| formula | symmetry | case | theory | remark | result |
|---|---|---|---|---|---|
| Sn2Ti4C | No. 139 | - | r2SCAN | - | Ti 3d partial density of states at the Fermi level per eV per Ti atom 0.65; Sn 5s partial density of states at the Fermi level per eV per Sn atom 0.005; Sn 5p partial density of states at the Fermi level per eV per Sn atom 0.076; C 2p partial density of states at the Fermi level per eV per C atom 0.019 |
| GaFeLi2O4 | No. 10 | - | r2SCAN+U | - | distance to the convex hull 39 meV/atom; density 4.70 g/cm^3 |
| RuCo3Sb8 | No. 10 | - | r2SCAN | - | formation energy per atom -0.12 eV/atom |
| Pd2MnTe2 | No. 72 | - | r2SCAN | - | g(EF) 0.37 per eV per atom |
| TiLaOSe2 | No. 12 | - | r2SCAN | - | paramagnetic Curie temperature θp -16 K |
| Rb3Sm2ErS6 | C2/m | - | r2SCAN+rVV10 | - | hole effective mass along b 0.63 m_e; hole effective mass along [100] 0.64 m_e; effective mass of holes along c* 4.1 m_e |
| RhH | No. 225 | - | r2SCAN | - | R(450 nm) 49 %; R(550 nm) 67 %; R(633 nm) 68 %; R(650 nm) 68 % |
| HfNa2Se3 | No. 12 | - | r2SCAN + spin-orbit coupling | - | valence-band split-off energy 0.47 eV; energy separation of the spin-split valence bands 0.00 meV; α (VB spin splitting) 0.00 eV Å; spin-orbit-induced spin splitting in the conduction band 0.00 meV; conduction band spin splitting parameter αc 0.00 eV Å |
| KPb2PuBr8 | P2/m | - | r2SCAN+U | - | distance to the convex hull 37 meV/atom; density 4.89 g/cm^3 |
| Ta4GaC2P | P-6m2 | - | r2SCAN | - | Vzz(P) -0.30 ×10²¹ V/m²; EFG asymmetry parameter η at the P site 0.00 |
| RbTeCl6 | No. 166 | - | r2SCAN+rVV10 | - | total magnetic moment per atom 0.00 μ_B/atom |
| ZnPt2Mn | No. 123 | - | r2SCAN | - | real permittivity ε′ at 633 nm -4.5; imaginary dielectric function ε2(633 nm) 21 |
| Sn7Ir3 | No. 229 | - | r2SCAN | - | intraband plasma frequency 1.13 eV; RMS Fermi velocity 3.56 ×10⁵ m/s; ρ0 × λ 147 ×10⁻¹⁶ Ω m² |
| Zr3Zn11 | Immm | - | r2SCAN | metallic, and in good metals electrons carry most of the heat | bulk-to-shear modulus ratio 2.11; longitudinal sound velocity 4.97 km s⁻¹; vt 2.68 km s⁻¹; vm 2.99 km s⁻¹; T_Debye 355 K; minimum lattice thermal conductivity 0.91 W/(m·K) |
| YbPdSb | Pnma | - | r2SCAN | - | average Bader volume of Yb 16.6 Å^3; average Bader volume of Pd 22.3 Å^3; average Bader volume of Sb 27.3 Å^3 |
| La6Ge2AsS3 | No. 12 | - | r2SCAN+rVV10 | - | shear modulus 42.3 GPa; Young's modulus of elasticity 106 GPa; Poisson's ratio 0.25; density 5.69 g/cm^3; K 71.1 GPa; universal anisotropy index (5G_V/GR + KV/KR − 6) 0.99 |
| C16H6F10N2 | No. 2 | - | r2SCAN+rVV10 shifted to the HSE06 gap | - | n(589 nm) at 24° from the a axis 1.49; 589 nm refractive index for polarization 31° off the c-axis 1.79; n (λ = 589 nm, E at 37° to b) 2.07 |
| GaSiAsS | No. 156 | - | r2SCAN+rVV10 | - | electron DOS effective mass 1.4 m_e; effective conduction band density of states (300 K) 4.1e+19 per cm³; gap to the next-higher conduction band 0.40 eV; hole effective mass 0.43 m_e; hole density-of-states effective mass 0.89 m_e; effective density of states at the valence band edge at 300 K 2.1e+19 per cm³ |
| Pu3LaK4O12 | No. 139 | - | HSE06 | - | calculated band-gap energy 2.12 eV |
| Ga5PdRu4 | No. 123 | - | r2SCAN | - | R(450 nm) 44 %; R(550 nm) 39 %; R(633 nm) 36 %; R(650 nm) 37 % |
| PtIr5Ti6 | No. 12 | - | r2SCAN | - | mean atomic volume 14.9 A^3/atom |
| Pd7PtAu4 | P-1 | - | r2SCAN | - | average Bader volume of Pd 15.0 Å^3; average Bader volume of Pt 17.2 Å^3; average Bader volume of Au 17.0 Å^3 |
| Au2P3 | C2/m | - | r2SCAN | - | absorption cross section per particle volume (C_abs/V) for a small sphere immersed in water, 400 to 700 nm 8.1 μm²/μm³; absorption cross section per particle volume (C_abs/V) for a small sphere immersed in water, 700 to 1350 nm 1.9 μm²/μm³ |
| Mg3RhAu | Cmcm | - | r2SCAN | - | NN Mg–Rh separation 2.68 Å; NN Mg–Au separation 2.71 Å |
| NiGdGe3 | No. 65 | 155Gd Mössbauer resonance | r2SCAN | - | isomer shift δ at the Gd site referred to a source embedded in SmPd3 0.63 mm/s; gadolinium nuclear quadrupole coupling e²Qq -1.19 mm/s; Vzz(Gd) -2.71 ×10²¹ V/m²; EFG asymmetry parameter η at the Gd site 0.65 |
| VTi8Ge2 | No. 12 | - | r2SCAN | - | maximum ρλ over the transport axes 42.7 ×10⁻¹⁶ Ω m² |
| CoAuSb6 | C2/m | - | r2SCAN+rVV10 | - | mean atomic volume 25.8 A^3/atom |
| BePa2B10 | No. 55 | - | r2SCAN | - | real permittivity ε′ at 633 nm 2.6; imaginary dielectric function ε2(633 nm) 11 |
| Co3Pt5 | Cmmm | - | r2SCAN | - | logarithmic derivative of the magnetic moment with respect to volume 0.20; K 223 GPa |
| Zr5SbP2 | No. 140 | - | r2SCAN | - | P 3p orbital occupancy per atom 3.6; normalized first moment of the occupied P 3p projected density of states about EF -4.13 eV |
| Ca2Pd5P2 | P4/mmm | - | r2SCAN | - | average Bader volume of Ca 12.0 Å^3; average Bader volume of Pd 18.8 Å^3; average Bader volume of P 16.1 Å^3 |
| Ti3AuN2 | No. 194 | - | r2SCAN | - | spectral position of the reflectivity minimum 560 nm; reflectivity at the dip wavelength 56 % |